First-principles data

layered perovskite Ca$_{3}$Ti$_{2}$O$_{7}$
functional: the RPA on the rivals' mixture (on r2SCAN's orbitals)
RPA energy relative to competing phases: 7 meV per atom

ZnBeO$_{2}$ (space group Pna2$_{1}$)
functional: the RPA on the rivals' mixture (on r2SCAN's orbitals)
RPA energy relative to competing phases: 31 meV per atom

Mg$_{2}$SeS (space group R-3m)
functional: the RPA on the rivals' mixture (on r2SCAN's orbitals)
RPA energy relative to competing phases: 11 meV per atom

TbWC$_{2}$ (space group Pnma)
functional: the RPA on the rivals' mixture (on r2SCAN's orbitals)
RPA energy relative to competing phases: 6 meV per atom